{"compound": "Nb2VWC3", "space_group": "R3m", "system": "(11-20) slab, slab thickness = 4.6 Å", "method": "HSE06", "density of states within about 0.2 eV of the Fermi level [states/eV per atom]": 0.472}
{"compound": "Zr4RhGe", "space_group": "I422", "method": "HSE06", "density of states within about 0.2 eV of the Fermi level [states/eV per atom]": 0.698}
{"compound": "Sr2AgGa", "space_group": "Amm2", "system": "(010) slab, slab thickness = 6.8 Å", "method": "BLYP", "density of states within about 0.2 eV of the Fermi level [states/eV per atom]": 0.784}
{"compound": "Sc5Co", "space_group": "C2/m", "system": "(100) slab, slab thickness = 10.1 Å", "method": "HSEsol", "density of states within about 0.2 eV of the Fermi level [states/eV per atom]": 0.843}
{"compound": "Co2ZrGe2", "space_group": "I4/mmm", "method": "PBEsol", "density of states within about 0.2 eV of the Fermi level [states/eV per atom]": 0.621, "shear modulus (Hill average) [GPa]": 87.76, "Young's modulus (Hill average) [GPa]": 226.3, "elastic constant C11 [GPa]": 270.2, "elastic constant C12 [GPa]": 127.5, "elastic constant C13 [GPa]": 130.1}
{"compound": "Ni5GaSe2", "space_group": "I4/mmm", "method": "rVV10", "density of states within about 0.2 eV of the Fermi level [states/eV per atom]": 0.584, "shear modulus (Hill average) [GPa]": 31.79, "Young's modulus (Hill average) [GPa]": 80.83, "elastic constant C11 [GPa]": 142.7, "elastic constant C12 [GPa]": 41.71, "elastic constant C13 [GPa]": 35.78}
{"compound": "Cu8Sb", "space_group": "I4/mmm", "method": "HSE06", "density of states within about 0.2 eV of the Fermi level [states/eV per atom]": 0.256}
{"compound": "Zr2TiCu", "system": "(110) film, about 11 Å thick, with Au for the outermost Cu", "method": "optB88-vdW", "density of states within about 0.2 eV of the Fermi level [states/eV per atom]": 1.120}
{"compound": "Rb4Hg2O", "space_group": "C2/m", "system": "(110) surface, 12.3 Å film", "method": "HISS", "density of states within about 0.2 eV of the Fermi level [states/eV per atom]": 0.384}
{"compound": "WMo2Ge4Si2", "space_group": "Fmm2", "system": "(100) slab, slab thickness = 9.2 Å", "method": "LDA", "density of states within about 0.2 eV of the Fermi level [states/eV per atom]": 0.618}
{"compound": "HfTiN2", "space_group": "R-3m", "system": "(11-20) surface, 9.3 Å film", "method": "BEEF-vdW", "density of states within about 0.2 eV of the Fermi level [states/eV per atom]": 0.464}
{"compound": "SrMgGaGe2", "space_group": "I-4m2", "system": "(100) slab, slab thickness = 8.6 Å", "method": "r²SCAN", "density of states within about 0.2 eV of the Fermi level [states/eV per atom]": 0.411}